First-principles data

Formula & Space group & System & Method & Remark & Result \\
\hline
wurtzite zinc oxide & P63mc, No. 186 & In substituting for Zn, q = +1, defect density 1×10²⁰ cm⁻³, without phonon-carrier scattering & PBEsol (partly with r2SCAN force constants) + T-matrix and Boltzmann transport & the same calculation in r2SCAN missed its lab check on dopants that give free carriers; the longest shear waves are probably too slow & mean phonon-defect scattering rate from the mass change alone (0.5 THz) 0.0075 ns⁻¹; mean phonon-defect scattering rate from the mass change alone (1 THz) 0.13 ns⁻¹ \\
beta-gallium oxide & C2/m, No. 12 & Cl substituting for O, 3-fold O site, two of its bonds to octahedral Ga, q = +1, without phonon-carrier scattering, defect density 1e20 cm⁻³ & r2SCAN + T-matrix and Boltzmann transport & this method missed its lab check on dopants that give free carriers; the longest shear waves are probably too slow & mean phonon-defect scattering rate from the mass change alone (1 THz) 0.0060 ns⁻¹ \\
cubic boron arsenide & - & H substituting for As, charge state -1, 1 unpaired electron, off-center H, free-carrier scattering neglected, defect concentration 1×10²⁰ cm⁻³ & r2SCAN + T-matrix and Boltzmann transport & this method missed its lab check on dopants that give free carriers; leaves out scattering by the defect's spin or reorientation & mean phonon-defect scattering rate from the mass change alone (1.5 THz) 0.20 ns⁻¹; mean phonon-defect scattering rate from the mass change alone (2 THz) 0.59 ns⁻¹; mean phonon-defect scattering rate from the mass change alone (3 THz) 2.7 ns⁻¹; mean phonon-defect scattering rate from the mass change alone (4 THz) 8.3 ns⁻¹; mean phonon-defect scattering rate from the mass change alone (6 THz) 40 ns⁻¹; mean phonon-defect scattering rate from the mass change alone (8 THz) 65 ns⁻¹ \\
indium gallium zinc oxide & R3m, No. 160 & Ti substituting for In, ordered structure, +1 charge state, defect concentration 1×10²⁰ cm⁻³, electron-phonon scattering neglected & r2SCAN + T-matrix and Boltzmann transport & this method missed its lab check on dopants that give free carriers; the change in the bonds probably reaches beyond the atoms calculated; the real, disordered material conducts heat much less well & mean phonon-defect scattering rate from the mass change alone (0.5 THz) 0.0051 ns⁻¹; mean phonon-defect scattering rate from the mass change alone (1 THz) 0.076 ns⁻¹; mean phonon-defect scattering rate from the mass change alone (1.5 THz) 0.39 ns⁻¹; mean phonon-defect scattering rate from the mass change alone (2 THz) 0.93 ns⁻¹; mean phonon-defect scattering rate from the mass change alone (3 THz) 11 ns⁻¹; mean phonon-defect scattering rate from the mass change alone (4 THz) 17 ns⁻¹ \\
wurtzite gallium nitride & P63mc, No. 186 & Ge substituting for Ga, q = +1, defect density 1×10²⁰ cm⁻³, without phonon-carrier scattering & r2SCAN + T-matrix and Boltzmann transport & this method missed its lab check on dopants that give free carriers & mean phonon-defect scattering rate from the mass change alone (1 THz) 8e-05 ns⁻¹; mean phonon-defect scattering rate from the mass change alone (1.5 THz) 0.00042 ns⁻¹; mean phonon-defect scattering rate from the mass change alone (2 THz) 0.0014 ns⁻¹; mean phonon-defect scattering rate from the mass change alone (3 THz) 0.0093 ns⁻¹; mean phonon-defect scattering rate from the mass change alone (4 THz) 0.057 ns⁻¹; mean phonon-defect scattering rate from the mass change alone (6 THz) 0.24 ns⁻¹ \\
zinc-blende gallium arsenide & - & Ti substituting for Ga, q = +1, defect density 1×10²⁰ cm⁻³, without phonon-carrier scattering & r2SCAN + T-matrix and Boltzmann transport & this method missed its lab check on dopants that give free carriers & mean phonon-defect scattering rate from the mass change alone (0.5 THz) 0.0011 ns⁻¹; mean phonon-defect scattering rate from the mass change alone (1 THz) 0.020 ns⁻¹; mean phonon-defect scattering rate from the mass change alone (1.5 THz) 0.15 ns⁻¹; mean phonon-defect scattering rate from the mass change alone (2 THz) 1.0 ns⁻¹; mean phonon-defect scattering rate from the mass change alone (3 THz) 5.4 ns⁻¹; mean phonon-defect scattering rate from the mass change alone (4 THz) 0.88 ns⁻¹ \\
diamond-cubic germanium & Fd-3m, No. 227 & Zn at a substitutional site, q = -2, defect density 1×10²⁰ cm⁻³, without phonon-carrier scattering & r2SCAN + T-matrix and Boltzmann transport & this method missed its lab check on dopants that give free carriers & mean phonon-defect scattering rate from the mass change alone (0.5 THz) 0.00011 ns⁻¹; mean phonon-defect scattering rate from the mass change alone (1 THz) 0.0019 ns⁻¹; mean phonon-defect scattering rate from the mass change alone (1.5 THz) 0.013 ns⁻¹; mean phonon-defect scattering rate from the mass change alone (2 THz) 0.11 ns⁻¹; mean phonon-defect scattering rate from the mass change alone (3 THz) 0.36 ns⁻¹; mean phonon-defect scattering rate from the mass change alone (4 THz) 0.18 ns⁻¹ \\
monoclinic hafnium oxide & P21/c, No. 14 & Li substituting for Hf, q = -3, defect density 1×10²⁰ cm⁻³, without phonon-carrier scattering & r2SCAN + T-matrix and Boltzmann transport & this method missed its lab check on dopants that give free carriers; the host's anharmonic force constants fit less well than usual; rough, as an atom is too loosely held to be harmonic & mean phonon-defect scattering rate from the mass change alone (1.5 THz) 0.91 ns⁻¹; mean phonon-defect scattering rate from the mass change alone (2 THz) 2.7 ns⁻¹; mean phonon-defect scattering rate from the mass change alone (3 THz) 14 ns⁻¹; mean phonon-defect scattering rate from the mass change alone (4 THz) 39 ns⁻¹; mean phonon-defect scattering rate from the mass change alone (6 THz) 53 ns⁻¹; mean phonon-defect scattering rate from the mass change alone (8 THz) 15 ns⁻¹ \\
4H-silicon carbide & - & Sc substituting for C, 4H polytype, hexagonal C site, charge state +1, Sc relaxed off-center, resembling a vacancy-interstitial pair, free-carrier scattering neglected, defect concentration 1×10²⁰ cm⁻³ & HSE06 (partly with r2SCAN force constants) + T-matrix and Boltzmann transport & the same calculation in r2SCAN missed its lab check on dopants that give free carriers; from a small supercell, whose images affect the defect strongly & mean phonon-defect scattering rate from the mass change alone (2 THz) 0.10 ns⁻¹; mean phonon-defect scattering rate from the mass change alone (3 THz) 0.59 ns⁻¹; mean phonon-defect scattering rate from the mass change alone (4 THz) 2.3 ns⁻¹; mean phonon-defect scattering rate from the mass change alone (6 THz) 22 ns⁻¹; mean phonon-defect scattering rate from the mass change alone (8 THz) 92 ns⁻¹; mean phonon-defect scattering rate from the mass change alone (12 THz) 35 ns⁻¹ \\
cubic diamond (carbon) & - & Cl at a substitutional site, q = +1, defect density 1×10²⁰ cm⁻³, without phonon-carrier scattering & r2SCAN + T-matrix and Boltzmann transport & this method missed its lab check on dopants that give free carriers & mean phonon-defect scattering rate from the mass change alone (4 THz) 0.18 ns⁻¹; mean phonon-defect scattering rate from the mass change alone (6 THz) 1.1 ns⁻¹; mean phonon-defect scattering rate from the mass change alone (8 THz) 5.0 ns⁻¹; mean phonon-defect scattering rate from the mass change alone (12 THz) 82 ns⁻¹; mean phonon-defect scattering rate from the mass change alone (16 THz) 140 ns⁻¹; mean phonon-defect scattering rate from the mass change alone (24 THz) 68 ns⁻¹ \\
zinc-blende AlAs & F-43m & Ge on As's site, charge -1, no free-carrier scattering, 1e20 defects/cm³ & PBEsol (partly with r2SCAN force constants) + T-matrix and Boltzmann transport & the same calculation in r2SCAN missed its lab check on dopants that give free carriers; the change in the bonds probably reaches beyond the atoms calculated & mean phonon-defect scattering rate from the mass change alone (0.5 THz) 1.9e-05 ns⁻¹; mean phonon-defect scattering rate from the mass change alone (1 THz) 0.00035 ns⁻¹; mean phonon-defect scattering rate from the mass change alone (1.5 THz) 0.0023 ns⁻¹; mean phonon-defect scattering rate from the mass change alone (2 THz) 0.014 ns⁻¹; mean phonon-defect scattering rate from the mass change alone (3 THz) 0.093 ns⁻¹; mean phonon-defect scattering rate from the mass change alone (4 THz) 0.10 ns⁻¹ \\
zinc-blende GeSi & F-43m, No. 216 & Au substituting for Ge, ordered structure, -1 charge state, defect concentration 1×10²⁰ cm⁻³, electron-phonon scattering neglected & HSE06 (partly with r2SCAN force constants) + T-matrix and Boltzmann transport & the same calculation in r2SCAN missed its lab check on dopants that give free carriers; rough, as its electronic state depends on the k-points; the real, disordered material conducts heat much less well; the force constants are rough & mean phonon-defect scattering rate from the mass change alone (0.5 THz) 0.029 ns⁻¹; mean phonon-defect scattering rate from the mass change alone (1 THz) 0.63 ns⁻¹; mean phonon-defect scattering rate from the mass change alone (1.5 THz) 6.0 ns⁻¹; mean phonon-defect scattering rate from the mass change alone (2 THz) 79 ns⁻¹; mean phonon-defect scattering rate from the mass change alone (3 THz) 56 ns⁻¹; mean phonon-defect scattering rate from the mass change alone (4 THz) 38 ns⁻¹ \\
sapphire (alumina) & - & N substituting for O, 1 × 10²⁰ cm⁻³ neutral defects, each with 1 unpaired spin & r2SCAN + T-matrix and Boltzmann transport & this method missed its lab check; leaves out scattering by the defect's spin or reorientation & mean phonon-defect scattering rate from the mass change alone (2 THz) 0.00037 ns⁻¹; mean phonon-defect scattering rate from the mass change alone (3 THz) 0.0018 ns⁻¹; mean phonon-defect scattering rate from the mass change alone (4 THz) 0.0058 ns⁻¹; mean phonon-defect scattering rate from the mass change alone (6 THz) 0.030 ns⁻¹; mean phonon-defect scattering rate from the mass change alone (8 THz) 0.075 ns⁻¹; mean phonon-defect scattering rate from the mass change alone (12 THz) 2.1 ns⁻¹ \\
β-silicon nitride & - & Mn substituting for Si, 1 × 10^20 defects per cm^3, each with charge -2 and 5 unpaired electrons, no phonon scattering by free carriers & r2SCAN + T-matrix and Boltzmann transport & this method missed its lab check on dopants that give free carriers; leaves out scattering by the defect's spin or reorientation; this method makes the pure crystal's conductivity far too high & mean phonon-defect scattering rate from the mass change alone (2 THz) 0.13 ns⁻¹; mean phonon-defect scattering rate from the mass change alone (3 THz) 0.96 ns⁻¹; mean phonon-defect scattering rate from the mass change alone (4 THz) 2.7 ns⁻¹; mean phonon-defect scattering rate from the mass change alone (6 THz) 26 ns⁻¹; mean phonon-defect scattering rate from the mass change alone (8 THz) 44 ns⁻¹; mean phonon-defect scattering rate from the mass change alone (12 THz) 33 ns⁻¹ \\
wurtzite AlN & P63mc & C on N's site, neutral, 1 unpaired electron, 1e20 defects/cm³ & PBEsol (partly with r2SCAN force constants) + T-matrix and Boltzmann transport & the same calculation in r2SCAN missed its lab check; leaves out scattering by the defect's spin or reorientation; from a small supercell, whose images affect the defect strongly; rough, as a distortion around the defect is nearly unstable; the force constants are rough; sensitive to a small gap between the defect's levels & mean phonon-defect scattering rate from the mass change alone (2 THz) 0.00070 ns⁻¹; mean phonon-defect scattering rate from the mass change alone (3 THz) 0.0035 ns⁻¹; mean phonon-defect scattering rate from the mass change alone (4 THz) 0.011 ns⁻¹; mean phonon-defect scattering rate from the mass change alone (6 THz) 0.066 ns⁻¹; mean phonon-defect scattering rate from the mass change alone (8 THz) 0.25 ns⁻¹; mean phonon-defect scattering rate from the mass change alone (12 THz) 0.16 ns⁻¹ \\
monoclinic zirconia & - & Sb substituting for Zr, q = +1, defect density 1×10²⁰ cm⁻³, without phonon-carrier scattering & PBEsol (partly with r2SCAN force constants) + T-matrix and Boltzmann transport & the same calculation in r2SCAN missed its lab check on dopants that give free carriers; the host's anharmonic force constants fit less well than usual & mean phonon-defect scattering rate from the mass change alone (1.5 THz) 0.066 ns⁻¹; mean phonon-defect scattering rate from the mass change alone (2 THz) 0.24 ns⁻¹; mean phonon-defect scattering rate from the mass change alone (3 THz) 2.3 ns⁻¹; mean phonon-defect scattering rate from the mass change alone (4 THz) 7.7 ns⁻¹; mean phonon-defect scattering rate from the mass change alone (6 THz) 7.7 ns⁻¹; mean phonon-defect scattering rate from the mass change alone (8 THz) 9.0 ns⁻¹ \\